TASK run on an O vacancy near the interface of amorphous HfO2 on amorphous InGaZn4O7, 1.0 Å into the amorphous HfO2 from interface 1, at a site bonded to 2 Hf + 1 Zn (remark: one site in one model; one charge is only metastable; the defect moves or rebonds away from this site; not converged with the cell's size; a lower structure may be missing; the same calculation in HSE06 missed its lab check) finished: E(+2/0) − EV, with EV of amorphous InGaZn4O7 = 3.23 eV
HISS run on V_O defect in the interface region of a-Al2O3 on a-InGaZn4O7, 0.1 Å from interface 1 on the amorphous Al2O3 side (remark: one site in one model; a metastable level in HSE06; the same calculation in HSE06 missed its lab check) finished: E(+1/0) − EV, with EV of amorphous InGaZn4O7 = 2.85 eV